According to r²SCAN+rVV10, a surface O atom (bonded to 4 Hf; 2.5 Å below the surface's top heavy atom; one of 8 alike) of fluorinated monoclinic HfO2(001), with 7.6 bridging F per nm² (remark: one of several forms of this termination; the surface is metastable, as it has a lower form) has a smallest bonded O–Hf distance of 2.10 Å and a maximum O–Hf bond length of 2.25 Å.